Formula & Case & Functional & Axial stress at an applied strain of 0% [GPa] & Axial stress at an applied strain of 3% [GPa] & Axial stress at an applied strain of 6% [GPa] & Axial stress at an applied strain of 9% [GPa] & Axial stress at an applied strain of 12% [GPa] & Axial stress at an applied strain of 15% [GPa] \\
\hline
Σ3 (22-1)/(001)[1-10] asymmetric tilt grain boundary in fcc Cu & pulled along its normal at 0 K with the lateral lattice held, 42-site bicrystal 2.5 Å across at its narrowest with boundaries 13 Å apart, 450 eV cutoff, strain counted from the clean bicrystal's length, tension positive & r2SCAN & -0.6 & 3.6 & 8.4 & 12.5 & 15.9 & 18.8 \\